manganese boride Mn₃B₄ (Immm, no. 71), biaxially strained by -2.4% in the (100) plane, cell otherwise fixed
functional: PBEsol
mean distance to the closest neighbouring atom: 1.874 Å
d_min(B–first shell): 1.670 Å
maximum first-shell bond length around boron: 1.724 Å

BaLiBi intermetallic (P6₃/mmc, no. 194), sheared by +5.4% between the [0001] and [11̄00] axes
functional: HSE06
mean distance to the closest neighbouring atom: 3.120 Å
d_min(Li–first shell): 2.880 Å
maximum first-shell bond length around lithium: 2.886 Å